Computed values

Task: estimate the scalar-relativistic ωB97M-V result for an isolated system of one neutral sodium atom and one neutral xenon atom (state: lowest found, energy reference: free atoms) (remark: not checked against measurements; the basis may hold a barely bound electron too tightly).
Answer: interaction energy ΔE_int at 0.35 Å 2998.0 eV

Q: What does GGA-PBEsol give for pseudomorphic Nb on Ti(0001) (remark: the same calculation in r2SCAN+rVV10 missed its lab check on wetting; the slab's magnetism may be an artefact)?
A: The differential formation energy per atom of monolayer 1, unstrained bulk metal reference (wetting if negative) is 0.23 eV, the energy change per atom on transferring metal from its unstrained bulk to monolayer 2 is 0.11 eV, the energy change per atom on transferring metal from its unstrained bulk to monolayer 3 is 0.13 eV, the surface energy change Δγ at 1 ML, with the film metal referenced to its bulk is 0.52 J/m^2 and the ΔE_bury per atom (first ML beneath one substrate layer) is -0.07 eV.

Q: What does DD-PBE0 on HSE06 geometries give for substitutional fluorine (F_C) in cubic carbon [Fd3̄m, No. 227] (charge 0, spin 3/2, about C3v symmetry, nucleus: C with 4 C at 1.53 to 1.55 Å, 2.31 Å from the atom with the most spin, mean of 3 alike) (remark: a state with opposed spins is lower; not HSE06's ground state)?
A: The carbon-13 contact hyperfine coupling is 16.8 MHz, the b(¹³C) (where A∥ = a + 2b) is 1.87 MHz and the Voronoi spin population of the atom is 0.046 electrons.

Q: What does r²SCAN with half a core hole give for an O atom (neighbours Ga at 1.85 Å (which has 4 O), In at 2.15 Å (6 O), In at 2.37 Å (4 O), In at 2.44 Å (4 O); 3.06 Å from the defect) at an O vacancy (charge 0; the missing O was bonded to 2 In and 1 Zn; nearest metals In at 1.7 Å, In at 2.0 Å, Zn at 2.6 Å, Ga at 3.4 Å and Ga at 3.7 Å) in amorphous InGaZnO4 (1 eV broadening, energy scale calibrated to ZnO's measured peak) (remark: such values missed their lab check; a learned potential made the glass)?
A: The O K-edge absorption threshold (taken at a cross-section of 0.25 Mb) is 530.94 eV, the centre of gravity of the oxygen K-edge X-ray absorption spectrum over 528–548 eV is 538.29 eV, the energy of the 1st of 4 peaks in the oxygen K-edge X-ray absorption spectrum is 534.1 eV, the absorption peak position E_peak at the O K edge (peak 2 of 4) is 536.7 eV, the O K-edge absorption peak energy (3rd of 4 peaks) is 539.6 eV and the location of the 4th of 4 maxima in the O K-edge absorption cross-section is 544.4 eV.

Q: What does optB88-vdW//rev-vdW-DF2 give for SiCl₂CH₃* dissociation to CH₃* + SiCl₂* on TaSi₂(101̄2)-Si (remark: the same calculation in rev-vdW-DF2 missed its lab check)?
A: The activation energy from the adsorbed reactant is 0.88 eV.

Task: estimate the GGA-PBEsol result for gadolinium-doped ZrO₂ in the polar Pca2_1 phase, Gd on 6.25% of cation sites with compensating V_O on 1.56% of O sites ((001) film, +2% biaxial strain, Zr₃₀Gd₂O₆₃ SQS cell, single domain, axis 1 = long axis, axis 3 ∥ P (fluorite reference)) (remark: not checked against measurements).
Answer: piezoelectric modulus e33 -1.82 C m⁻², piezoelectric modulus e31 -2.21 C m⁻², piezoelectric modulus e32 -1.80 C m⁻², piezoelectric modulus e15 -0.36 C m⁻² and piezoelectric modulus e24 0.69 C m⁻²

Q: What does r²SCAN give for silicon in an interstitial position (Siᵢ) in cubic cuprous oxide [Pn3̄m, No. 224] (remark: the spin is unsure; a lower state may be missing)?
A: The number of unpaired spins in charge state +2 is 0.0, the number of unpaired spins in charge state +1 is 1, the number of unpaired spins in charge state 0 is 0.0, the number of unpaired spins in charge state -1 is 1, the local magnetic moment on the Si atom in charge state +1, within its PAW sphere is 0.06 μB and the local magnetic moment on the Si atom in charge state -1, within its PAW sphere is 0.06 μB.

Task: estimate the r²SCAN+rVV10 result for the band of the bend of CH bonded to two C and Hf (mixed with the C-C stretch of CH bonded to two C and Hf; the highest in wavenumber of 6 such; 2 modes per cell) at the reacting site after the step O-H* + HfCp(NMe2)3 → O-Hf(C5H5)(NMe2)2* + HNMe2 on (101)-oriented alpha-cristobalite SiO₂ with 4.9 Q3 Si-OH surface sites per nm² (cell covering 1.6 square nanometres) (remark: not checked against measurements; the product may have lower forms).
Answer: infrared intensity I⊥ (per cell, field perpendicular to the surface plane) 2.2 km/mol

Q: What does rev-vdW-DF2 give for the band of the antisymmetric As-H stretch of AsH2 bonded to Ge (one mode per cell) at the reacting site after the step AsH3(g) → AsH2* + H* (at the two atoms of one dimer (bare Ge and bare Ge)) on otherwise H-terminated Si(001)-2×1 (cell covering 2.4 square nanometres) (remark: not checked against measurements; the product may have lower forms)?
A: The infrared intensity I⊥ (per cell, field perpendicular to the surface plane) is 4.7 km/mol.

Q: What does r²SCAN-D4//ωB97X-D3(BJ) give for the gas-phase dissociative ionization e⁻ + TeEt2 → TeEt + C2H5⁺ + 2 e⁻ (remark: not checked against measurements)?
A: The thermodynamic energy threshold E_thr at 0 K is 10.21 eV.

Task: estimate the r²SCAN + spin-orbit coupling result for cubic Li₂RhIn intermetallic [F4̄3m, No. 216] (structure optimized with r2SCAN).
Answer: resistivity–mean free path product, constant-λ approximation 10.7 ×10⁻¹⁶ Ω m²

Q: What does transition-state theory with Eckart tunneling on PBE0-D3(BJ)//ωB97X-D3(BJ) give for the gas-phase protolysis Ti(CH3)Cl3 + HCl → TiCl4 + CH4 (remark: the same calculation in ωB97M-V missed its lab check on rates)?
A: The log10 of the high-pressure-limit rate constant (cm³ molecule⁻¹ s⁻¹) at 100 °C is -19.7, the log10 of the high-pressure-limit rate constant (cm³ molecule⁻¹ s⁻¹) at 200 °C is -18.4, the log10 of the high-pressure-limit rate constant (cm³ molecule⁻¹ s⁻¹) at 300 °C is -17.5 and the log10 of the high-pressure-limit rate constant (cm³ molecule⁻¹ s⁻¹) at 400 °C is -16.9.

Task: estimate the r²SCAN ΔSCF on r²SCAN+rVV10 geometries result for a C atom (in C6H19AlN3; bonded to 3 H and N; C-N 1.48 Å; one of 2 alike) of reacted Al(NMe2)3 (turned into C6H19AlN3 (with H from the slab, on Al and O)) on amorphous Al₂O₃ bearing 7.2 OH groups per square nanometer (coverage = 0.90/nm2) (remark: its lab check passed, but had no case like this; one small patch, and a learned potential made the glass; the surface is metastable, as it has a lower form; other products may be lower).
Answer: C 1s XPS binding energy referred to the vacuum level of the surface before adsorption and calibrated to a single measured peak 291.86 eV

Task: estimate the r²SCAN+rVV10 result for MgO(100), bare before modification, with each of 5.7 O per nm² replaced by 2 Cl (simulation cell with a 1.41 nm² cross-section parallel to the surface) (remark: a rebuilt layer, which a real surface needn't reach; from a provisional projection).
Answer: average Cl–Mg ICOHP of added Cl bonded to 3 Mg -1.10 eV and mean ICOBI per Cl–Mg bond, added Cl with 3 Mg neighbors 0.14

Task: estimate the r²SCAN + spin-orbit coupling + Boltzmann transport with a constant mean free path result for Ti5Ge3 [P63/mcm] (r2SCAN structure) (remark: the same calculation in r2SCAN missed its lab check).
Answer: apparent carrier conc. n_Hall at 295 K (from magnitude of avg. RH) 6.06 ×10²² cm⁻³ and μH/λ at 295 K (mean free path λ in nm) 0.439 cm² V⁻¹ s⁻¹

Q: What does r²SCAN+rVV10 give for the reaction Ru(EtCp)2 → Ru(EtCp)* + EtCp* (Ru(EtCp)2 = bis(ethylcyclopentadienyl)ruthenium) on pristine Co(0001) (cell footprint 0.84 nm²) (remark: this method missed its lab check on barriers; a higher saddle may lie on the way; a lower, reacted state exists; crowded by its periodic images)?
A: The surface reaction barrier starting from the adsorbed state is 0.69 eV.